Computed values

With r²SCAN, we obtain for ZnNiRhTa (#119) an average volume per atom of 14 Å3/atom.
Calculations on Ga$_{2}$Al$_{2}$Se$_{3}$S$_{2}$ (#8) with MS0 (remark: doubtful: it includes the strain energy of another functional's geometry) yield a mixing energy relative to Al$_{4}$Se$_{3}$S$_{2}$ and Ga$_{4}$Se$_{3}$S$_{2}$ in the C2/m structure of -50.40 meV atom⁻¹.
Calculations on Cu4Cd2Si2Te7Se (P1) with LDA (remark: doubtful: it includes the strain energy of another functional's geometry) yield a mixing energy relative to Cu$_{2}$CdSiTe$_{4}$ and Cu$_{2}$CdSiSe$_{4}$ in the Aem2 structure of 7.543 meV atom⁻¹.
Calculations on a neutral Co monovacancy in NiPd$_{2}$CoFe$_{4}$ (#123) (supercell of 32 atoms) with PBEsol yield a mean outward relaxation of the nearest neighbours around the defect of -0.004 Å and a greatest distance moved by any host atom of 0.085 Å.
With BEEF-vdW, we obtain for Bi substituting for As in Co4AsSb3 (Pmm2) (1 in 4) (remark: doubtful: it includes the strain energy of another functional's geometry) a substitution energy of 0.8 eV.
Calculations on a TiWHf$_{2}$C$_{4}$(11$\bar{2}$0) slab (#160) (4.7 Å slab) with HSE06 yield a work function φ of 4.0 eV.
With HSE06, we obtain for a La$_{5}$SiTe$_{4}$(100) slab (#87) (10.0 Å slab) (remark: doubtful: it includes the strain energy of another functional's geometry) a surface energy per unit area of 0.8 J m-2.
With SG4, we obtain for a sheet of TaNaBr$_{6}$ (#12) (2 layers thick) (remark: doubtful) an average electron effective mass of 1.50 m0.
Calculations on the (11-20) surface of CsSnSb (P63mc) (6.7 Å film) with HSE06 yield a computed direct gap E$_{g}$,dir of 1.131 eV.
With PBEsol, we obtain for Zn$_{2}$Cd$_{2}$Se$_{3}$Te (#160) an orientationally averaged effective hole mass (harmonic average) of 0.167 m0, a Voigt–Reuss–Hill shear modulus of 19.56 GPa, a VRH Young's modulus of 52.33 GPa, a single-crystal elastic constant C11 of 83.71 GPa and a single-crystal elastic constant C12 of 39.35 GPa.
With LDA, we obtain for P substituting for As (4-fold site) in AlCa$_{3}$Na$_{3}$As$_{4}$ (#186) (substituted fraction x = 1/16) a computed largest gap near E$_{F}$ of 0.899 eV and a computed energy gap between occupied and unoccupied states of 0.899 eV.
With HSE06, we obtain for a NiPd$_{2}$Pt$_{2}$Fe$_{4}$(100) slab (#12) (21.5 Å slab) a work function φ of 4.3 eV.
With PBEsol, we obtain for Ta substituting for Ti (site 1 of 3) in Ti5C3Si2 (R-3m) (1 in 20) a substitution energy of 0.1 eV.
Calculations on Ni$_{5}$SiAs (#123) with SevenNet-0 (machine-learned potential) yield an average volume per atom of 12 Å3/atom.
With r²SCAN+rVV10, we obtain for a neutral O vacancy (site 4 of 4) in CdSn3O4 (P21/m) (32-atom cell) a mean outward relaxation of the nearest neighbours around the defect of 0.009 Å and a greatest distance moved by any host atom of 0.133 Å.
With PET-MAD-S 1.6 (machine-learned potential), we obtain for BaSr3In4P4 (I4mm) a Voigt–Reuss–Hill shear modulus of 21.58 GPa, a VRH Young's modulus of 54.03 GPa, a highest Γ-point phonon frequency of the simulation cell of 329.4 cm^-1, a mixing energy relative to SrInP and BaInP in the P4/nmm structure of 12.55 meV atom⁻¹, a Poisson's ratio from the Hill-averaged bulk and shear moduli of 0.252 and a longitudinal sound velocity v$_{l}$ (polycrystalline) of 3.804 km s⁻¹.
With r²SCAN+rVV10, we obtain for PdPtFeV (#119) (remark: doubtful) a net spin moment of 0.3 μ_B/atom.
With r²SCAN, we obtain for Br substituting for Se (next to 2 Cu and 2 Rh) in RhCu$_{2}$Se$_{4}$ (#10) (substituted fraction x = 1/16) a substitution energy of -0.3 eV.
With AM05, we obtain for CuIrMg$_{2}$O$_{6}$ (#146) a density of states within about 0.4 eV of the Fermi energy of 0.587 states/eV per atom.
With r²SCAN, we obtain for a neutral As monovacancy (site 1 of 5) in Al$_{5}$InPAs$_{5}$ (#1) (supercell of 36 atoms) a net μ$_{spin}$ per cell of 0.996 μ_B and a maximum local spin moment of 0.073 μ_B.
Calculations on a TiHf$_{4}$N$_{5}$(100) slab (#87) (10.6 Å slab) with PBEsol yield a surface energy per unit area of 2.2 J m-2.
Calculations on CdMg$_{2}$S$_{2}$Te (#8) with r²SCAN yield a lattice parameter a of 6.768 Å, a cell length b of 3.907 Å, a unit-cell edge length c of 9.622 Å, a crystallographic density D$_{x}$ of 4.605 g/cc, an avg. NN distance r$_{NN}$ of 2.713 Å and an average distance from Cd to its 6 nearest neighbors of 2.858 Å.
With PBEsol, we obtain for Bi substituting for Zn in ZnCa$_{2}$Si$_{2}$O$_{7}$ (#113) (substituted fraction x = 1/4) a net μ$_{spin}$ per cell of 1 μ_B.
With r²SCAN, we obtain for a PtRu$_{5}$(11$\bar{2}$0) slab (#187) (4.1 Å slab) a work function φ of 4.6 eV.
Calculations on CdTlAsBr$_{6}$ (#149) with PBEsol yield a Debye temperature Θ$_{D}$ from the average sound velocity of 118.7 K.
Calculations on a neutral Cd monovacancy (site 3 of 3) in Cd$_{5}$Rh$_{2}$ (#55) (28-atom simulation cell, Rh-rich chemical potentials) with r²SCAN yield a formation energy E$_{f}$ of 0.8 eV.
With PBEsol, we obtain for Cu$_{2}$WTi$_{3}$ (#123) a density of states within about 0.4 eV of the Fermi energy of 1.110 states/eV per atom, a Voigt–Reuss–Hill shear modulus of 50.46 GPa, a VRH Young's modulus of 136.7 GPa, a single-crystal elastic constant C11 of 214.8 GPa, a single-crystal elastic constant C12 of 142.4 GPa and a single-crystal elastic constant C13 of 132.5 GPa.
Calculations on a Mo$_{2}$Si$_{3}$C$_{5}$(010) slab (#44) (7.6 Å slab) with HSE06 yield a work function φ of 5.1 eV.
With HSE12, we obtain for a PtNbSi(001) slab (#62) (7.4 Å slab) a computed E$_{g}$ of 0.0 eV.
With PBEsol, we obtain for a neutral Cu vacancy (site 1 of 5) in LaCu10In (Pmmm) (24-atom cell) a density of states within about 0.4 eV of the Fermi energy of 0.417 states/eV per atom.
With TM, we obtain for a Sn$_{2}$AuSb(11$\bar{2}$0) slab (#166) (6.3 Å slab) (remark: doubtful: it includes the strain energy of another functional's geometry) a surface energy per unit area of 0.7 J m-2.
Calculations on neutral antisite Al on the Ga sublattice in AlGaPSb (#115) (32 atoms per supercell, pure elements as reference) with r²SCAN yield a formation energy E$_{f}$ of -0.3 eV.